Computed values

compound  symmetry  case  method  remark  result
Ag2Cu4In2Ni  C2/m  -  r2SCAN  -  V/N 14.7 Å³ per atom
Cd3MgS3Se  P4/mmm  -  LDA  -  electronic density of states near the Fermi level (within about 0.2 eV) 0.143 states/eV per atom
As2S2Se  R-3m  +1.5% biaxial strain in the (0001) plane, other dimensions held  rev-vdW-DF2  -  harmonic mean of the directional hole effective masses 0.418 m₀; E(ε) − E(0) 4.203 meV atom⁻¹; direction-averaged in-plane stress σ_ip (positive for tension) 2.102 GPa
ZnGeSe3  R-3  -  MACE-MPA-0 (machine-learned potential)  -  VRH shear modulus G 9.09 GPa; Young's modulus (Voigt–Reuss–Hill average) 24.54 GPa; elastic stiffness coefficient c11 90.41 GPa; elastic stiffness coefficient c12 49.02 GPa; elastic stiffness coefficient c13 8.49 GPa; elastic stiffness coefficient c33 19.45 GPa
nickel nitride  P6_322  +3% biaxial strain parallel to (10-10)  PBEsol+DMFT  -  largest persistent d-electron local moment in the paramagnet 0.111 μ_B; largest instantaneous d-shell magnetic moment 1.075 μ_B; quasiparticle mass enhancement 1.575
CsInAs  C2/m  -  PBEsol  doubtful  mean clamped-ion dielectric constant 9.903; n_∞ (orientational average) 3.147
BiO5Sr2Tl  Immm  -  GW (G0W0@r2SCAN)  -  theoretical band-gap energy 3.30 eV
AlAu10Eu2Ga  P-4m2  keeping the Ca2Au10AlGa lattice  r2SCAN  -  net magnetic moment μ 1.00 Bohr magnetons per atom
Mo2Co3Al  P4/mmm  -  LDA  -  electronic density of states near the Fermi level (within about 0.2 eV) 0.550 states/eV per atom
C40 titanium disilicide  P6_222  +0.5% strain applied along the [1-100] axis  PBEsol  -  electronic density of states near the Fermi level (within about 0.2 eV) 0.399 states/eV per atom; E(ε) − E(0) 0.368 meV atom⁻¹; applied uniaxial stress (σ > 0 for tension) 1.608 GPa
W2MoGe2Si4  Fmm2  -  PBEsol  -  E_f -0.34 eV/atom
CaGe4Mg2SrZn2  C222  -2% strain applied along the [001] axis  r2SCAN  -  lattice parameter a 6.214 Å; length of lattice vector b 11.15 Å; c 6.038 Å; mass density 4.742 g/cm³; ⟨d_NN⟩ 2.728 Å; minimum first-shell coordination distance d_min of Ca 3.275 Å
BaMgTe2  P4/mmm  -  PBEsol  -  lowest zone-centre optic mode frequency (negative when imaginary) -99.62 cm⁻¹
GaSc2N3  Cmcm  Cmcm order with 22% unlike pairs  PBEsol  -  V/N 12.4 Å³ per atom
Ga5LuNi  P4/mmm  -  MS-B86bl  -  electronic density of states near the Fermi level (within about 0.2 eV) 0.363 states/eV per atom
SiSeO  P31  -  TASK  -  electron band mass 1.20 m₀
Br2I6NbTa  C2  -1.5% strain applied along the [010] axis  MN12-SX  -  theoretical min. direct gap 0.925 eV
6H-Ba4O9Ta2  P6_3/m  +2.4% strain applied along the [1-100] axis  r2SCAN+rVV10  -  theoretical band-gap energy 4.47 eV
Cr2Nb6Sn  Imm2  +3% biaxial strain parallel to (001)  rMS-RPBEl  -  V/N 17.3 Å³ per atom
HfRhPdZn  I-4m2  -  PET-OMat-S (machine-learned potential)  -  VRH shear modulus G 57.98 GPa; Young's modulus (Voigt–Reuss–Hill average) 155.9 GPa; elastic stiffness coefficient c11 207.6 GPa; elastic stiffness coefficient c12 141.2 GPa; elastic stiffness coefficient c13 146.6 GPa; elastic stiffness coefficient c33 216.1 GPa
AsInMn2Pd4  R-3m  keeping the Mn2Pd4InSb lattice  PBEsol+DMFT  -  largest persistent d-electron local moment in the paramagnet 4.092 μ_B; largest instantaneous d-shell magnetic moment 4.162 μ_B
Ag2MgS4Sn  P-42m  -  LDA  -  theoretical band-gap energy 0.38 eV
BaBiBrCa  R-3m  -  PET-OMAD-S (machine-learned potential)  -  V/N 38.4 Å³ per atom
HgMgSeTe  Pmn2_1  -  LMBJ  -  theoretical min. direct gap 1.161 eV
tin(IV) sulfide  -  atomically thin sheet, +2% in-plane biaxial strain  r2SCAN  -  E(ε) − E(0) 8.904 meV atom⁻¹; avg. in-plane σ_2D (tension > 0) 1.805 N/m
Cu3NiO6  Cmmm  -  vdW-DF  doubtful  V/N 10.8 Å³ per atom
CuIr  I4_1/amd  -  r2SCAN  -  elastic stiffness coefficient c13 222.6 GPa; elastic stiffness coefficient c33 383.2 GPa; elastic stiffness coefficient c44 131.4 GPa; Voigt-Reuss-Hill Poisson ratio ν_VRH 0.344; longitudinal wave velocity of the polycrystalline aggregate 4.839 km/s; polycrystalline shear wave velocity 2.360 km/s
ScPd6Ge2  P-62m  on the lattice of ScPd6Sn2  PBEsol  -  K_0 102 GPa
AgAl5Cu2Ni2  C2/m  +1.2% biaxial strain parallel to (010)  r2SCAN  -  lattice parameter a 12.25 Å; length of lattice vector b 4.008 Å; c 6.896 Å; mass density 5.704 g/cm³; ⟨d_NN⟩ 2.466 Å; minimum first-shell coordination distance d_min of Ni 2.402 Å
AlMgNbRu  F-43m  -  PBEsol  -  E_f -0.30 eV/atom
ScSe3Si  R-3  +3% biaxial strain parallel to (0001)  r2SCANh  -  theoretical band-gap energy 2.16 eV
Al3GaInSb5  Cm  -0.8% biaxial strain parallel to (001)  GAM  -  E(ε) − E(0) 1.114 meV atom⁻¹; direction-averaged in-plane stress σ_ip (positive for tension) -0.625 GPa